DFT results

compound	space group	system	method	median mean free path of heat-carrying phonons [nm]	thermal-conductivity-weighted median phonon group velocity [km s⁻¹]	median heat-carrier lifetime [ps]
iron(III) arsenate	P-1, no. 2	at a temperature of 600 K	r2SCAN+U	18	2.6	6.0